We ran r2SCAN on HSE06 geometries on a Nbᵢ center in Si (charge +2, spin 3/2, about Td symmetry, nucleus: Nb with 10 Si at 2.49 to 2.79 Å, part of the defect and with the most spin) (remark: sensitive to the k-mesh) and found that its atomic spin population (Voronoi partitioning) is 1.074 electrons.